First-principles data

| Crystal | Symmetry | Functional | Formation enthalpy [eV atom⁻¹] |
|---|---|---|---|
| Co2ClF3 | P42/m | r2SCAN+U+rVV10 | -1.99 |
| Si2 W5 | P4/nmm, no. 129 | r²SCAN | -0.13 |